Calculated properties

ScInS2 in R3m was studied in DFT (r2SCAN), where its E_form equals -1.5 eV per atom.
Within PBEsol+DMFT, Rb2LiCrI6 in P-3m1, No. 164 ((0001) plane strained biaxially by -2.25%) is found to have a largest paramagnetic-state d-shell local moment at long times of 3.327 Bohr magnetons and a maximum instantaneous local moment of a d shell of 3.513 Bohr magnetons.
InBiSi2O7 in C2, No. 5 was studied in hybrid DFT (HSE06), where its calculated minimum direct energy gap equals 4.802 eV and its median of the energy distribution of optical transitions equals 11.02 eV.
Within DFT (r2SCAN), C5H5ClIAs in P2_1/m, No. 11 (pressure: 3 GPa) (remark: doubtful) is found to have a mh* (harmonic average over directions) of 2.303 m_0.
Within PET-OMat-S (machine-learned potential), TaPtSi in Pnma, No. 62 is found to have a bulk modulus B of 219 GPa.
Within hybrid DFT (HSE06), Li2PtH6 in Fm-3m (+2% uniaxial strain along [110]) is found to have a mass per unit volume of 4.770 g/cm3, an avg. NN distance rNN of 1.790 angstrom, a minimum distance from H to its nearest neighbors of 1.630 angstrom, a first-shell H bond distance (max.) of 1.630 angstrom and a mean ε_trans of -0.371 %.
SnTeS4 in P2/m was studied in rev-vdW-DF2, where its effective mass of electrons equals 0.37 m_0.
La2Co2PbGe3Si2 in Ima2 was studied in DFT (r2SCAN), where its mass per unit volume equals 7.577 g/cm3, its avg. NN distance rNN equals 2.469 angstrom, its cell parameter a equals 6.234 angstrom, its b-axis length equals 12.45 angstrom and its cell parameter along the c axis equals 9.902 angstrom.
Al3N2P in Cmc2_1, No. 36 was studied in SCAN+rVV10 (remark: doubtful), where its mh* (harmonic average over directions) equals 0.970 m_0.
Within vdW-DF, C2H6Cd in P2_1/c, No. 14 (pressure: 1 GPa) (remark: doubtful) is found to have a mh* (harmonic average over directions) of 3.655 m_0.
Ni3Ag5 in Cmmm, No. 65 (spins antiparallel between neighbouring (100) planes) was studied in DFT (r2SCAN), where its calculated band gap equals 0.0 eV.
Within BEEF-vdW, La2Mn3ZnSi4 in P-4m2, No. 115 is found to have a net magnetic moment μ of 0.7 μB/atom.
MgGa6Al in P4/mmm, No. 123 was studied in OFR2, where its calculated band gap equals 0.0 eV.
ScHf2As in Cmcm, No. 63 was studied in r2SCAN+SOC, where its density of states within about 0.2 eV of the Fermi energy equals 0.862 states/eV per atom.
Within DFT (r2SCAN), SrZnSn in P-6m2, No. 187 is found to have an average volume per atom of 29 Å³ per atom.
TiMnFePt in F-43m, No. 216 ((001) plane strained biaxially by +1.5%) was studied in DFT (r2SCAN) (remark: doubtful), where its density of states within about 0.2 eV of the Fermi energy equals 0.510 states/eV per atom, its average Fermi velocity equals 2.900 10⁵ m/s, its electron spin polarization in an energy window around EF equals -6.07 %, its max. atomic spin moment ms equals 3.759 Bohr magnetons, its orbital part of the moment on the most strongly magnetic element equals 0.027 Bohr magnetons and its energy difference ΔE with respect to the unstrained lattice equals 3.214 meV per atom.